Computed values

We ran mBJ on Cd2GeSiN4 in I-42m (+1.5% biaxial strain in the (001) plane) and found that its directional harmonic mean hole mass ⟨1/m_h*⟩⁻¹ is 1.874 mₑ. When TiVCr in Imma is calculated with OFR2, the D(E) averaged from about 0.2 eV below to about 0.2 eV above E_F is 0.970 states/eV per atom. When ZrNb2CrC4 in R3m is calculated with MVS, the total magnetic moment per atom is 0.28 μ_B/atom. When RbLi2YCl6 in R-3 is calculated with SevenNet-l3i5 (machine-learned potential), the lowest Γ-point phonon frequency excluding acoustic modes (imaginary reported as negative) is 46.94 cm^-1.